{"formula": "wurtzite AlN", "sg": "P63mc", "case": "Li on Al's site next to Zn on Al's site, charge 0, spin 3/2, about Cs symmetry, nucleus: N with 3 Al at 1.86 to 1.87 Å and 1 Li at 2.02 Å, 3.29 Å from the atom with the most spin", "xc": "DD-PBE0 on HSE06 geometries", "isotropic hyperfine parameter A_iso of ¹⁴N [MHz]": 5.12, "¹⁴N anisotropic hyperfine constant b (A∥ = a + 2b) [MHz]": 2.29, "¹⁴N NQCC [MHz]": 0.70, "spin-up minus spin-down electron count in the atom's Voronoi cell [electrons]": 0.182}